DFT results

Crystal & Space group & Case & Functional & Remark & Result \\
\hline
Hg4SnSe2Te3 & R3m & - & GGA-PBEsol & - & ΔHf -0.1 eV/atom \\
xenon & No. 225 & - & TASK & doubtful & mh* (harmonic average over directions) 2.542 m_e \\
gadolinium vanadate & No. 141 & -2.4% uniaxial strain along [001] & HSE06+BSE & doubtful & Eb (lowest direct exciton) 1.329 eV; RI at 589 nm (incl. excitons) 2.144 \\
Al3CuCo3 & No. 160 & -1.5% uniaxial strain along [0001] & GGA-PBEsol & doubtful & total magnetic moment per atom 0.3 Bohr magnetons per atom \\